formula & symmetry & functional & result \\
\hline
tetragonal SrZrIr2Al & I-4m2 & r²SCAN & reflectivity for light of wavelength 450 nm 50 %; reflectivity for light of wavelength 550 nm 45 %; reflectivity for light of wavelength 633 nm 48 %; reflectivity for light of wavelength 650 nm 47 % \\
trigonal Pb5Bi2S8 & P-3m1 & r2SCAN+rVV10 & S 3p electron count per atom (filled states) 4.7; normalized first moment of the occupied S 3p projected density of states about the VBM -2.68 eV \\
tetragonal La2MgNiBi & P4/mmm & r2SCAN+rVV10 & La 5d electron count per atom (filled states) 2.4; occupied La 5d band centre relative to EF -2.21 eV; La 4f electron count per atom (filled states) 0.2; occupied La 4f band centre relative to EF -1.60 eV; Ni 3d electron count per atom (filled states) 8.8; occupied Ni 3d band centre relative to EF -2.71 eV \\
orthorhombic CaHfZr2N4 & Imma & r²SCAN & atomic volume 12.4 A^3/atom \\
orthorhombic CuAl & Cmcm & r²SCAN & nearest-neighbour Cu–Cu distance 2.45 Å; shortest Cu–Al bond length 2.50 Å \\
Li2AgVSe4 & I-4 & r2SCAN shifted to the HSE06 gap & refractive index for 589 nm light polarised normal to the c axis 3.96; refractive index n in the crystallographic c direction at λ = 589 nm 4.42 \\
NbCoRu & P63/mmc & r²SCAN & calculated energy band gap 0.00 eV \\
tetragonal KGaPo2 & I4/mcm & r2SCAN+rVV10 & ΔHf -0.64 eV atom⁻¹ \\